Calculated properties

[HSE06 (partly with r2SCAN force constants) + T-matrix and Boltzmann transport] ZnInGaO₄ (R3m), Gd substituting for Ga (Gd_Ga), ordered model, neutral, 1e20 defects/cm³ (remark: the same calculation in r2SCAN missed its lab check; the real, disordered material conducts heat much less well): lattice thermal conductivity at 300 K (perpendicular to c) = 22.0 W/(m K), lattice thermal conductivity at 300 K (along c) = 15.4 W/(m K)